3C-SiC [F-43m], (110) surface, 9.2 Å film, hydrogen-capped | PBEsol | γ (relative to bulk and molecular H2): -0.043 J m-2
R8 germanium, (11-20) facet, 7.5 Å film, hydrogen-capped | LDA (remark: doubtful: it includes the strain energy of another functional's geometry) | γ (relative to bulk and molecular H2): 0.314 J m-2
zincblende SiGe [F-43m, #216], (110) facet, 21.5 Å film, hydrogen-capped | PBE (remark: doubtful: it includes the strain energy of another functional's geometry) | γ (relative to bulk and molecular H2): 0.280 J m-2
rhombohedral SnSiGe2 [R3m, #160], (11-20) facet, 4.1 Å film, hydrogen-capped | PBEsol | γ (relative to bulk and molecular H2): 0.274 J m-2
open-framework silicon (Si24), (001) facet, 12.7 Å film, hydrogen-capped | PBEsol | γ (relative to bulk and molecular H2): 0.098 J m-2
SnGe [P3m1], (11-20) surface, 8.6 Å film, hydrogen-capped | LDA (remark: doubtful: it includes the strain energy of another functional's geometry) | γ (relative to bulk and molecular H2): 0.290 J m-2
diamond (carbon), (111) facet, 12.4 Å film, hydrogen-capped | PBE | γ (relative to bulk and molecular H2): -0.969 J m-2